DFT results

CsMoH2Cl8 (P-1) | r²SCAN+U+rVV10 | quadrupole coupling size (Mo) 6.55 MHz | highest NQR line (Mo) 1.85 MHz | field gradient Vzz (H) 2.13 ×10²¹ V/m² | field gradient's asymmetry (H) 0.01 | quadrupole coupling size (H) 0.148 MHz | highest NQR line (H) 0.111 MHz
CsAgPaSe₄ (#11) | r²SCAN+rVV10 | mean Bader basin volume (Cs) 36.5 Å³ | mean Bader basin volume (Ag) 20.0 Å³ | mean Bader basin volume (Pa) 19.9 Å³ | mean Bader basin volume (Se) 30.3 Å³
CaMgPt₂Ga₂ (#164) | r²SCAN | width of hyperbolic range 0.00 eV | mean interband ε2 from 800 to 2500 nm 17
tetragonal CsAgCl₂ | r²SCAN+rVV10 | electrons per atom (filled shells, Cs 5p) 6.0 | band centre from the valence band top (filled shells, Cs 5p) -7.35 eV | electrons per atom (filled shells, Ag 4d) 9.9 | band centre from the valence band top (filled shells, Ag 4d) -2.10 eV | electrons per atom (filled shells, Cl 3p) 5.7 | band centre from the valence band top (filled shells, Cl 3p) -2.46 eV
Lu₂Mn₁₂P₇ (#174) | r²SCAN | states at the Fermi level per eV per atom of its element (Lu 5d) 0.46 | states at the Fermi level per eV per atom of its element (Lu 4f) 0.004 | states at the Fermi level per eV per atom of its element (Mn 3d) 0.73 | states at the Fermi level per eV per atom of its element (P 3p) 0.11
Pu2Pt4GaSi3 (P-4m2) | r²SCAN | calculated band gap 0.0 eV
NaIn₃Cr₂Cl₉ (#12) | HSE | calculated least direct gap 0.52 eV
W2MoMn5B2 (P4/mbm) | r²SCAN | states at Fermi level with spin-orbit coupling 0.59 per eV per atom
BaPdCuSn₂ (#129) | r²SCAN | field gradient Vzz (Ba) 4.06 ×10²¹ V/m² | field gradient's asymmetry (Ba) 0.00 | quadrupole coupling size (Ba) 23.2 MHz | highest NQR line (Ba) 11.6 MHz | field gradient Vzz (Pd) -1.72 ×10²¹ V/m² | field gradient's asymmetry (Pd) 0.00
HfRhAu (#129) | r²SCAN | unscreened plasma energy of free electrons 4.40 eV | least unscreened plasma energy over polarisations 3.47 eV | lowest plasmon 12.03 eV | sunlight absorbed by an opaque piece 49 % | daylight through a 10 nm film 33 % | width of hyperbolic range 0.00 eV
Cs₂Pd₄U₆S₁₇ (#128) | HSE | calculated least direct gap 1.72 eV
NiRhGe (Pnma) | r²SCAN | mean Bader basin volume (Ni) 10.8 Å³ | mean Bader basin volume (Rh) 15.5 Å³ | mean Bader basin volume (Ge) 12.1 Å³